Simulation summary

Within r2SCAN, the complex formed by a Pt substitutional and a N substitutional in silicon (Si) (+1 charge state, C_3v configuration) is found to have an average N–Si bond length (3 bonds of the defect N, 64-site supercell) of 1.914 Å and a total spin magnetic moment of 0 μ_B.